With RPBE//r²SCAN+rVV10, we obtain for the etch step (*N)2(*NH)Si(OH) + HCl(g) → (*N)2SiCl(OH)···*NH2 (HCl adding across the Si-N back bond (to *NH)) on (0001) surface of β-Si3N4 terminated by NH2 (6.0 nm⁻²) and NH (6.0 nm⁻²) (1.50 nm² supercell) (remark: not checked against measurements; a proton is already shared or passed in the adsorbed state) a binding energy of the reactant to the surface (negative if bound) of -0.41 eV.
With RPBE//r²SCAN+rVV10, we obtain for the etch step (*Si)2(*SiBr)SiBr + H2O(g) → (*Si)2SiBr(OH) + *SiHBr (H2O breaking the Si-Si dimer bond) on Br-terminated Si(100)-(2×1) (one Br per dimer atom) (1.18 nm² supercell) (remark: not checked against measurements) a binding energy of the reactant to the surface (negative if bound) of 0.41 eV.
Calculations on the reaction O-SiH3* + Me2NNH2 → O-SiH2(NHNMe2)* + H2 (co-reactant's ligand exchange; following O-H* + SiH3(NiPr2) → O-SiH3* + HNiPr2; the grafted Si is bonded to one O of the surface) on α-cristobalite SiO2(101) with 4.9 single silanols per nm² (1.63 nm² cell) with HSE06-D3(BJ)//r²SCAN+rVV10 with a ωB97M-V cluster correction (remark: not checked against measurements) yield an initial-state adsorption energy ΔE_ads (negative if energetically favourable) of -0.93 eV, an overall reaction energy ΔE (isolated reactants → isolated products) of -0.82 eV, an E(adsorbed products before desorption) − E(separated reactants) of -0.93 eV and a ΔE_des (gaseous product) of 0.11 eV.
With r²SCAN+rVV10, we obtain for the ligand transfer F* + AlCl3 → Cl* + AlFCl2, which hands Cl to a top La atom (originally bonded to 9 F) on (0001) LaF3 surface (surface unit cell of 1.33 nm²) (remark: not checked against measurements) an initial-state adsorption energy E_ads (negative values indicate binding) of -2.32 eV, an overall reaction energy, separated reactants to separated products of -0.39 eV, an energy of reaction from the isolated reactants to the adsorbed products, without desorption of -2.88 eV and an E_des(product) of 2.49 eV.